ωB97M-V/SMD//B3LYP-D4 run on the aqueous cleavage of the Si-N bond of Si(CH3)3-NHSiH3 (a cluster model of SiCN) by water (helped by NH3), 3 further explicit waters, etchant at 1 mol/L, associative path (remark: this method missed its lab check; ωB97M-V's Si-N barriers are far below those from measured etch rates) finished: gas-phase electronic contribution to ΔG‡ at 25 °C = 100.3 kJ/mol, implicit-solvent correction to the activation free energy at 25 °C = -50.0 kJ/mol, ZPE contribution to ΔG‡ at 25 °C = 10.2 kJ/mol, thermal enthalpy contribution to ΔG‡ at 25 °C = -3.7 kJ/mol, entropic contribution (−TΔS‡) to the Gibbs free energy of activation at 25 °C = 60.1 kJ/mol
ωB97M-V/SMD//B3LYP-D4 run on Si-Si bond oxidation by peracetic acid in water (Si cluster model SiF₃-SiH(SiH₃)₂), explicit solvation by 3 extra waters, 1 molar etchant, oxidation in more than one elementary step (remark: this method missed its lab check) finished: gas-phase electronic contribution to ΔG‡ at 25 °C = 68.9 kJ/mol, implicit-solvent correction to the activation free energy at 25 °C = -80.5 kJ/mol, ZPE contribution to ΔG‡ at 25 °C = 2.4 kJ/mol, thermal enthalpy contribution to ΔG‡ at 25 °C = -2.1 kJ/mol, entropic contribution (−TΔS‡) to the Gibbs free energy of activation at 25 °C = 60.3 kJ/mol
ωB97M-V/SMD//B3LYP-D4 run on reaction in water in which HO₂⁻ oxidizes the Si-H bond of SiH(GeH₃)(OH)-H (a molecular model of SiGe), explicit solvation by 3 extra waters, 1 molar etchant, oxidation in more than one elementary step (remark: this method missed its lab check; probably too high, as this functional overestimates saddles with a long O-O bond) finished: gas-phase electronic contribution to ΔG‡ at 25 °C = 34.6 kJ/mol, implicit-solvent correction to the activation free energy at 25 °C = 26.2 kJ/mol, ZPE contribution to ΔG‡ at 25 °C = -3.6 kJ/mol, thermal enthalpy contribution to ΔG‡ at 25 °C = -3.0 kJ/mol, entropic contribution (−TΔS‡) to the Gibbs free energy of activation at 25 °C = 9.2 kJ/mol
ωB97M-V/SMD//B3LYP-D4 run on aqueous cleavage of the In-O bond of In(OH)2(H2O)-OSn(OH)3 (a cluster model of an oxide of In, Ga, Zn or Sn, such as IGZO or ITO) by H2O2 (keeping its O-O bond), 3 additional explicit waters, etchant concentration 1 mol/L, via initial coordination of the entering group to the metal (remark: this method missed its lab check; the metal has fewer neighbors than in many solids, so may react far more easily than its film; the metal may hold too few waters; ωB97M-V's barriers on metals are below measured ones; forms with a further bridge, which can be much lower, were left out) finished: gas-phase electronic contribution to ΔG‡ at 25 °C = 59.2 kJ/mol, implicit-solvent correction to the activation free energy at 25 °C = -1.9 kJ/mol, ZPE contribution to ΔG‡ at 25 °C = -5.6 kJ/mol, thermal enthalpy contribution to ΔG‡ at 25 °C = -0.7 kJ/mol, entropic contribution (−TΔS‡) to the Gibbs free energy of activation at 25 °C = 1.3 kJ/mol
ωB97M-V/SMD//B3LYP-D4 run on reaction in which HF cleaves the Ta–N bond of TaO(OH)₂-NHTaO(OH)₂, a model fragment of an oxidised tantalum nitride surface, in an aqueous medium, 3 additional explicit waters, etchant concentration 1 mol/L, via initial coordination of the entering group to the metal (remark: this method missed its lab check; the metal has fewer neighbors than in many solids, so may react far more easily than its film; the metal may hold too few waters; ωB97M-V's barriers on metals are below measured ones; forms with a further bridge, which can be much lower, were left out) finished: gas-phase electronic contribution to ΔG‡ at 25 °C = 126.4 kJ/mol, implicit-solvent correction to the activation free energy at 25 °C = -76.1 kJ/mol, ZPE contribution to ΔG‡ at 25 °C = 2.2 kJ/mol, thermal enthalpy contribution to ΔG‡ at 25 °C = -1.1 kJ/mol, entropic contribution (−TΔS‡) to the Gibbs free energy of activation at 25 °C = 0.3 kJ/mol
ωB97M-V/SMD//B3LYP-D4 run on aqueous oxidation of the Si-Si bond of SiH(OSiH3)(SiH3)-SiH3 (a cluster model of silicon's native oxide) by ClO⁻, 3 extra explicit waters, c(etchant) = 1 mol/L, oxidation in one step (remark: this method missed its lab check; only the oxidant's O transfer was searched, and its Cl transfer may be much faster) finished: gas-phase electronic contribution to ΔG‡ at 25 °C = -86.4 kJ/mol, implicit-solvent correction to the activation free energy at 25 °C = 56.9 kJ/mol, ZPE contribution to ΔG‡ at 25 °C = 11.3 kJ/mol, thermal enthalpy contribution to ΔG‡ at 25 °C = -3.2 kJ/mol, entropic contribution (−TΔS‡) to the Gibbs free energy of activation at 25 °C = 64.4 kJ/mol
ωB97M-V/SMD//B3LYP-D4 run on the aqueous cleavage of the Si-Si bond of SiH3-SiH3 (a cluster model of silicon) by F⁻, no further explicit waters, etchant at 1 mol/L, associative path (remark: this method missed its lab check; rough, as its top isn't a saddle; with so few waters the barrier may be far off) finished: gas-phase electronic contribution to ΔG‡ at 25 °C = 44.1 kJ/mol, implicit-solvent correction to the activation free energy at 25 °C = -6.4 kJ/mol, ZPE contribution to ΔG‡ at 25 °C = -1.4 kJ/mol, thermal enthalpy contribution to ΔG‡ at 25 °C = 1.4 kJ/mol, entropic contribution (−TΔS‡) to the Gibbs free energy of activation at 25 °C = -4.8 kJ/mol
ωB97M-V/SMD//B3LYP-D4 run on aqueous cleavage of the Ti-N bond of Ti(OH)3-NHTi(OH)3 (a cluster model of the oxidised surface of a nitride of Ti) by acetic acid, 3 additional explicit waters, etchant concentration 1 mol/L, via initial coordination of the entering group to the metal (remark: this method missed its lab check; the metal has fewer neighbors than in many solids, so may react far more easily than its film; the metal may hold too few waters; ωB97M-V's barriers on metals are below measured ones; forms with a further bridge, which can be much lower, were left out) finished: gas-phase electronic contribution to ΔG‡ at 25 °C = -26.7 kJ/mol, implicit-solvent correction to the activation free energy at 25 °C = 46.9 kJ/mol, ZPE contribution to ΔG‡ at 25 °C = 1.7 kJ/mol, thermal enthalpy contribution to ΔG‡ at 25 °C = -3.6 kJ/mol, entropic contribution (−TΔS‡) to the Gibbs free energy of activation at 25 °C = 7.3 kJ/mol
ωB97M-V/SMD//B3LYP-D4 run on oxidation of the Si–H bond in the silicon cluster model Si(SiH₃)₂(OH)–H by ClO⁻ in aqueous solution, explicit solvation by 3 extra waters, 1 molar etchant, oxidation in more than one elementary step (remark: this method missed its lab check; only the oxidant's O transfer was searched, and its Cl transfer may be much faster) finished: gas-phase electronic contribution to ΔG‡ at 25 °C = -60.7 kJ/mol, implicit-solvent correction to the activation free energy at 25 °C = 64.7 kJ/mol, ZPE contribution to ΔG‡ at 25 °C = 7.9 kJ/mol, thermal enthalpy contribution to ΔG‡ at 25 °C = -2.9 kJ/mol, entropic contribution (−TΔS‡) to the Gibbs free energy of activation at 25 °C = 61.9 kJ/mol
ωB97M-V/SMD//B3LYP-D4 run on wet-etch reaction in which aqueous H₃PO₄ cleaves the P-O bond of PO(OH)₂-OPO(OH)₂ (a molecular model of phosphosilicate glass), 3 additional explicit water molecules, 1 M etchant, associative mechanism (remark: this method missed its lab check) finished: gas-phase electronic contribution to ΔG‡ at 25 °C = 107.3 kJ/mol, implicit-solvent correction to the activation free energy at 25 °C = -18.6 kJ/mol, ZPE contribution to ΔG‡ at 25 °C = 9.1 kJ/mol, thermal enthalpy contribution to ΔG‡ at 25 °C = -3.2 kJ/mol, entropic contribution (−TΔS‡) to the Gibbs free energy of activation at 25 °C = 8.0 kJ/mol